Computed values

HSE03 run on Co3Ga2 (space group P4/mmm), (110) surface, 7.9 Å film (remark: doubtful: the cells may be in different spin or electronic states, so their differences needn't come from the stated change) finished: density of states within about 0.2 eV of the Fermi energy = 0.248 states/eV per atom, spin polarisation near the Fermi level = -1.93 %, highest spin magnetic moment among all atomic sites = 2.211 Bohr magnetons